DFT results

Q: What does HSE06 on r2SCAN+rVV10 geometries give for wurtzite ZnO with Mg on 50% of the cation sites ((0001) film at +1% biaxial strain, one quasi-random Zn24Mg24O48 cell, lowest unconstrained path found for polarization reversal in 48 formula units) (remark: not checked against measurements)?
A: The switching barrier is 48.5 meV per formula unit.

Q: What does GGA-PBEsol give for polar orthorhombic (Pca21) HfO2 with Sn on 6.25% of the cation sites and uncompensated vacancies on 3.12% of the O sites (stress-free, one quasi-random Hf30Sn2O62 cell, uniform polarization reversal with oxygen crossing the cation planes, through Pbcm) (remark: not checked against measurements)?
A: The switching barrier is 142.5 meV per formula unit, the energy of the reversed state relative to the start, with the dopants left in place is 0.0 meV per formula unit and the spontaneous polarization (half the charge switched along c) is 66.4 μC/cm².

Task: estimate the r2SCAN meta-GGA result for wurtzite GaN alloyed with B at 16.7% of the cation sites ((0001) film, +1% biaxial strain, one Ga₄₀B₈N₄₈ SQS, lowest-barrier unconstrained switching path found, 48 f.u.) (remark: not checked against measurements).
Answer: switching barrier 98.3 meV per formula unit

Q: What does r2SCAN meta-GGA give for wurtzite GaN alloyed with Gd at 50% of the cation sites (σ = 0, Ga₂₄Gd₂₄N₄₈ SQS (one configuration), homogeneous P reversal, wurtzite → h-BN-like → inverted wurtzite) (remark: not checked against measurements)?
A: The switching barrier is 177.1 meV per formula unit and the energy of the reversed state relative to the start, with the dopants left in place is 13.4 meV per formula unit.

Q: What does r2SCAN meta-GGA give for Pca2₁ ZrO₂ with 3.12% Al on cation sites and 1.56% F on anion sites (fully relaxed, one Zr₃₁AlO₆₃F SQS, uniform shift-across (SA) switching path through Pbcm, O passing through the cation planes) (remark: not checked against measurements)?
A: The switching barrier is 138.8 meV per formula unit, the energy of the reversed state relative to the start, with the dopants left in place is 0.1 meV per formula unit and the spontaneous polarization (half the charge switched along c) is 70.4 μC/cm².

Task: estimate the HSE06 on r2SCAN+rVV10 geometries result for Pca2₁ ZrO₂ with Sc on 3.12% and Nb on 3.12% of the cation sites (fully relaxed, one Zr₃₀ScNbO₆₄ SQS, uniform shift-across (SA) switching path through Pbcm, O passing through the cation planes) (remark: not checked against measurements).
Answer: switching barrier 161.6 meV per formula unit

Task: estimate the GGA-PBEsol result for wurtzite AlN with Gd on 4.17% of the cation sites (stress-free, one quasi-random Al46Gd2N48 cell, lowest unconstrained path found for polarization reversal in 48 formula units) (remark: not checked against measurements).
Answer: switching barrier 81.8 meV per formula unit

Q: What does HSE06 on r2SCAN+rVV10 geometries give for Mg-doped polar orthorhombic ZrO₂ (Pca2₁) with Mg on 3.12% of cation sites and charge-compensating vacancies on 1.56% of O sites ((001) film, +1% biaxial strain, one Zr₃₁MgO₆₃ SQS, lowest-barrier unconstrained switching path found, 32 f.u.) (remark: not checked against measurements; the path passes a structure below both polar states; its saddle is one of uniform reversal)?
A: The switching barrier is 18.3 meV per formula unit.

Task: estimate the r2SCAN meta-GGA result for Bi-doped polar orthorhombic Hf₀.₅Zr₀.₅O₂ (Pca2₁) with Bi on 18.8% of cation sites and charge-compensating vacancies on 4.69% of O sites (fully relaxed, one Hf₁₃Zr₁₃Bi₆O₆₁ SQS, uniform shift-across (SA) switching path through Pbcm, O passing through the cation planes) (remark: not checked against measurements).
Answer: switching barrier 131.9 meV per formula unit, energy of the reversed state relative to the start, with the dopants left in place 13.2 meV per formula unit and spontaneous polarization (half the charge switched along c) 61.8 μC/cm²

Q: What does GGA-PBEsol give for polar orthorhombic ZrO₂ (space group 29) with a cation-site Ge fraction of 6.25% ((001) film, -2% biaxial strain, Zr₃₀Ge₂O₆₄ SQS cell, homogeneous polarization switching via Pbcm with O crossing the cation planes) (remark: not checked against measurements)?
A: The switching barrier is 121.3 meV per formula unit, the energy of the reversed state relative to the start, with the dopants left in place is 0.4 meV per formula unit and the spontaneous polarization (half the charge switched along c) is 73.4 μC/cm².

Task: estimate the GGA-PBEsol result for Gd-doped polar orthorhombic ZrO₂ (Pca2₁) with Gd on 6.25% of cation sites and charge-compensating vacancies on 1.56% of O sites ((111) film, +2% biaxial strain, Zr₃₀Gd₂O₆₃ SQS cell, homogeneous polarization switching via Pbcm with O crossing the cation planes) (remark: not checked against measurements).
Answer: switching barrier 156.1 meV per formula unit, energy of the reversed state relative to the start, with the dopants left in place -0.9 meV per formula unit and spontaneous polarization (half the charge switched along c) 71.4 μC/cm²

Q: What does r2SCAN+rVV10 give for polar orthorhombic (Pca21) ZrO2 with Sr on 3.12% of the cation sites and compensating vacancies on 1.56% of the O sites ((111) film at -1% biaxial strain, one quasi-random Zr31SrO63 cell, uniform polarization reversal with oxygen crossing the cation planes, through Pbcm) (remark: not checked against measurements)?
A: The switching barrier is 123.1 meV per formula unit, the energy of the reversed state relative to the start, with the dopants left in place is -0.6 meV per formula unit, the spontaneous polarization (half the charge switched along c) is 63.3 μC/cm² and the spontaneous polarization (normal to the film) is 37.3 μC/cm².